Computed values

When tetragonal intermetallic Hf2RhHg3 (space group P4mm) is calculated with PET-MAD-S 1.6 (machine-learned potential), the bulk modulus is 104 GPa. We ran r²SCAN on monoclinic Y4OTe5 (space group C2/m) (remark: doubtful: it relaxed to a cell whose proportions differ from the given one's by over 8%) and found that its formation energy is -1.7 eV per atom. When rhombohedral NiMgC2O6 (space group R-3) is calculated with DFT-LDA, the largest spin moment on one atom is 1.575 μB. When tetragonal intermetallic MgMnCoPt (space group P-42m) ((100)-plane biaxial strain: +2%) is calculated with r²SCAN, the magnetic moment is 1.3 μB per atom. When Ni4IrCu2 (space group C2/m) is calculated with HSE12s, the volume is 11 Å³ per atom. When rhombohedral sodium chloride (space group R3m) is calculated with GGA-PBEsol, the electron effective mass is 0.48 electron masses. We ran SevenNet-l3i5 (machine-learned potential) on orthorhombic intermetallic Nb2FeCo2 (space group Immm) and found that its volume is 14 Å³ per atom. We ran r²SCAN on tetragonal CuRb5O2Te (space group P4/mmm) and found that its formation energy is -1.2 eV per atom. When tetragonal intermetallic Ti2Au2AlIn (space group P-4m2) is calculated with MS1 (remark: doubtful), the electron effective mass is 0.65 electron masses. When triclinic cobalt platinum selenide (CoPtSe4) (space group P1) is calculated with HSE, the density of states within about 0.4 eV of the Fermi level is 0.246 states/eV per atom. When rhombohedral InB4N2As3 (space group R3m) is calculated with PET-OMat-S (machine-learned potential), the lowest optical phonon at the zone centre (negative if imaginary) is 39.80 cm⁻¹. We ran r²SCAN on orthorhombic lead tin mercury selenide (PbSn2HgSe4) (space group Imma) (Imma ordering, 62% unlike pairs) (remark: doubtful) and found that its density of states within about 0.4 eV of the Fermi level is 0.243 states/eV per atom. We ran r²SCAN+rVV10 on orthorhombic ZrSi4C3Ge2 (space group Imm2) and found that its density is 4.360 g/cm³, its mean distance to the nearest neighbour is 2.016 Å, its lattice constant a is 3.140 Å, its lattice constant b is 3.310 Å, its lattice constant c is 28.21 Å and its mean distance from the Zr site to its 2 nearest neighbours is 2.178 Å. When tetragonal zirconium niobium antimonide (Zr2NbSb) (space group P4/mmm) is calculated with DFT-LDA (remark: doubtful: it includes the strain energy of another functional's geometry), the formation energy is -0.4 eV per atom. When rhombohedral CaAsO3 (space group R-3) is calculated with PBEsol+D3(BJ) (remark: doubtful: it includes the strain energy of another functional's geometry), the formation energy is -2.0 eV per atom. When Pb4SSeTe2 (space group Imma) (+4.5% shear strain between [010] and [001]) is calculated with GGA-PBEsol, the energy relative to the unstrained cell is 3.111 meV/atom and the shear stress is 0.735 GPa. When tetragonal strontium iron selenide (SrFe2Se4) (space group I4/m) ((001)-plane biaxial strain: +1.6%) is calculated with SevenNet-0 (machine-learned potential), the energy relative to the unstrained cell is 1.802 meV/atom and the mean in-plane stress, positive in tension is 0.721 GPa. When trigonal indium gallium selenide (In3GaSe4) (space group P3m1) (ε_[11-20] = -2.4%, uniaxial) is calculated with r²SCAN+D3(BJ), the mean transverse strain is 0.617 %. When rhombohedral GaHgSbS (space group R3m) is calculated with PBEsol+D3(BJ), the formation energy is -0.3 eV per atom. When orthorhombic intermetallic ReRu3Co2 (space group Amm2) is calculated with r²SCAN, the density of states within about 0.2 eV of the Fermi level is 0.956 states/eV per atom. When monoclinic C20H8S2 (space group P21/c) is calculated with r²SCAN+D3(BJ), the longest distance from H to its first shell of neighbours is 1.084 Å. We ran r²SCAN+SOC on trigonal TaV5SiC3 (space group P3m1) and found that its density of states within about 0.2 eV of the Fermi level is 0.613 states/eV per atom, its largest spin moment on one atom is 0.617 μB and its largest orbital moment on one atom, in size is 0.006 μB. We ran GGA-PBEsol on trigonal NbHfCSb (space group P-3m1) and found that its density of states within about 0.2 eV of the Fermi level is 0.424 states/eV per atom. We ran MACE-MPA-0 (machine-learned potential) on monoclinic Ga2In3Sb2As3 (space group Cm) and found that its volume is 30 Å³ per atom.